TaPtS4 [P2/m]
functional: r²SCAN
DOS within ~0.2 eV of E_F: 0.530 states/eV per atom